First-principles data

ordered Sn0.5Ge0.5O2 (space group I41md), under biaxial strain of +1.5% in the (001) plane by PBEsol -> unit cell dimension a 6.625 angstrom, lattice parameter c 6.051 angstrom, mass per unit volume 6.385 g/cc, average nearest-neighbor distance 1.916 angstrom, shortest Sn nearest-neighbour distance 2.048 angstrom, maximum distance from Sn to its first-shell neighbors 2.063 angstrom
GaAlNSb (space group R3m), pressurized to 8 GPa by PBE+D3(BJ) -> unit cell dimension a 3.065 angstrom, lattice parameter c 23.90 angstrom, mass per unit volume 5.955 g/cc, average nearest-neighbor distance 2.080 angstrom, shortest Sb nearest-neighbour distance 2.664 angstrom, maximum distance from Sb to its first-shell neighbors 2.664 angstrom
rock-salt silver chloride, initial structure: rock salt by PBEsol -> unit cell dimension a 5.445 angstrom, mass per unit volume 5.898 g/cc, average nearest-neighbor distance 2.722 angstrom, min. NN distance for Ag 2.722 angstrom; vs measured: a = 5.547 Å (sodium chloride structure), density 5.56 g/cm³ (cerargyrite, given as specific gravity)
MnVAsSb (space group P3m1), pressurized to 4 GPa by PBEsol -> unit cell dimension a 3.574 angstrom, lattice parameter c 5.930 angstrom, mass per unit volume 7.660 g/cc, average nearest-neighbor distance 2.486 angstrom, shortest Sb nearest-neighbour distance 2.586 angstrom, maximum distance from Sb to its first-shell neighbors 2.662 angstrom
Cd2SSe (space group R3m) by PBEsol -> unit cell dimension a 4.201 angstrom, lattice parameter c 20.62 angstrom, mass per unit volume 5.310 g/cc, average nearest-neighbor distance 2.546 angstrom, shortest S nearest-neighbour distance 2.517 angstrom, maximum distance from S to its first-shell neighbors 2.545 angstrom
A15 Ti3Ir by PBE -> unit cell dimension a 5.016 angstrom, mass per unit volume 8.837 g/cc, average nearest-neighbor distance 2.582 angstrom; vs measured: a = 5.009 Å (A15)
vanadium cobalt nickel silicide VCoNiSi3 (space group R3m) by r2SCAN -> unit cell dimension a 3.782 angstrom, lattice parameter c 37.63 angstrom, mass per unit volume 5.406 g/cc, average nearest-neighbor distance 2.316 angstrom, shortest V nearest-neighbour distance 2.307 angstrom, maximum distance from V to its first-shell neighbors 2.692 angstrom
HfTa3C4 (space group Pm-3m), at 2.5 GPa by PBE -> unit cell dimension a 4.504 angstrom, mass per unit volume 13.98 g/cc, average nearest-neighbor distance 2.252 angstrom, shortest C nearest-neighbour distance 2.252 angstrom, maximum distance from C to its first-shell neighbors 2.252 angstrom, volumetric strain -0.804 %
indium gallium aluminum nitride InGaAlN3 (space group P3m1), pressurized to 6 GPa by PBE -> unit cell dimension a 3.256 angstrom, lattice parameter c 16.06 angstrom, mass per unit volume 5.711 g/cc, average nearest-neighbor distance 1.944 angstrom, shortest In nearest-neighbour distance 2.075 angstrom, maximum distance from In to its first-shell neighbors 2.174 angstrom
hafnium zirconium molybdenum nitride Hf2ZrMoN4 (space group P3m1), under biaxial strain of +1% in the (0001) plane by PBEsol -> unit cell dimension a 3.071 angstrom, lattice parameter c 11.31 angstrom, mass per unit volume 10.79 g/cc, average nearest-neighbor distance 2.243 angstrom, shortest Mo nearest-neighbour distance 2.212 angstrom, maximum distance from Mo to its first-shell neighbors 2.264 angstrom
rutile NbO2 (space group P42/mnm) by PBE -> unit cell dimension a 4.952 angstrom, lattice parameter c 2.911 angstrom, mass per unit volume 5.811 g/cc, average nearest-neighbor distance 2.025 angstrom; vs measured: a = 4.84, c = 2.99 Å (rutile type, powder), density 5.9 g/cm³ (rutile type)
ordered Mg0.2Zn0.8O (space group I-4m2) by PBEsol -> unit cell dimension a 3.235 angstrom, lattice parameter c 22.64 angstrom, mass per unit volume 5.128 g/cc, average nearest-neighbor distance 1.972 angstrom, shortest O nearest-neighbour distance 1.966 angstrom, maximum distance from O to its first-shell neighbors 1.979 angstrom